DFT results

Ga₂Al₂N₃As [Pm, No. 6], uniaxial strain ∥ [100]: -1% | GGA-PBEsol | longest distance from Al to its first shell of neighbours 2.016 Å | mean transverse strain 0.231 %
ordered Zr₀.₅Ti₀.₅S₂ [P-3m1, No. 164] | PBE+D3(BJ) | bulk modulus 41 GPa
ordered Ge₀.₇₅Si₀.₂₅O₂ [Cmmm, No. 65] | r²SCAN+rVV10 | energy relative to the Immm order -3.402 meV/atom
NaBiZr₂O₆ [P4mm, No. 99] | GGA-PBEsol | volume 14 Å³ per atom
PbCaZr2O6 [R3m] | GGA-PBE (remark: doubtful: it includes the strain energy of another functional's geometry) | formation energy -2.8 eV per atom
ordered Ge₀.₅Si₀.₅O₂ [C2, No. 5] | GGA-PBE | shortest distance from O to its first shell of neighbours 1.615 Å | longest distance from O to its first shell of neighbours 1.749 Å
ordered Sc₀.₅In₀.₅N [P4/nmm, No. 129] | PET-MAD-S 1.6 (machine-learned potential) (remark: without LO-TO splitting) | highest zone-center phonon 594 cm⁻¹
Ba3MnRhO6 [C2/c] | PBE+U | volume 16 Å³ per atom
disilicon dinitride oxide [Cmc2₁, No. 36], biaxially strained by -1% in the (001) plane | PET-OMat-S (machine-learned potential) | energy relative to the unstrained cell 2.536 meV/atom | mean in-plane stress, positive in tension -3.038 GPa
wurtzite Si₀.₅Ge₀.₅, biaxially strained by +3% in the (0001) plane | revPBE | energy relative to the unstrained cell 21.65 meV/atom | mean in-plane stress, positive in tension 4.582 GPa
zirconium germanate [I-4m2, No. 119] | MACE-MPA-0+D3(BJ) (machine-learned potential) | shear modulus (Hill average) 53.58 GPa | Young's modulus (Hill average) 145.6 GPa | elastic constant C11 268.5 GPa | elastic constant C12 111.5 GPa | elastic constant C13 135.1 GPa | elastic constant C33 238.8 GPa
α-cristobalite silica, biaxially strained by +2% in the (100) plane | GGA-PBEsol | static dielectric constant 4; vs measured: unstrained SiO2 (cristobalite, P41212): static permittivity 3.81 (ceramic, microwave frequency)
ordered MgS₀.₅Se₀.₅ [P4/mmm, No. 123], +1.5% uniaxial deformation along [110], cell otherwise fixed | r²SCAN | lowest optical phonon at the zone centre (negative if imaginary) 95.50 cm⁻¹
Sr2HfTiO6 [P4/mbm] | rSCAN (remark: doubtful) | electron effective mass 0.69 electron masses
Y₃Pd₄ [R-3, No. 148] | GGA-PBE | lattice constant a 13.27 Å | lattice constant c 5.765 Å | density 7.849 g/cm³ | mean distance to the nearest neighbour 2.870 Å | shortest distance from Y to its first shell of neighbours 2.868 Å | longest distance from Y to its first shell of neighbours 3.490 Å
scandium aluminate [C2/m, No. 12] | MACE-MPA-0+D3(BJ) (machine-learned potential) (remark: without LO-TO splitting) | highest zone-center phonon 749 cm⁻¹